Calculated properties

* ZrTi2N3 in Immm: MACE-MPA-0 (machine-learned potential) lowest ω_opt(Γ) (< 0 if imaginary) 138.4 cm^-1
* CuZnSe₂ in R3m: GGA-PBE lowest ω_opt(Γ) (< 0 if imaginary) 53.39 cm^-1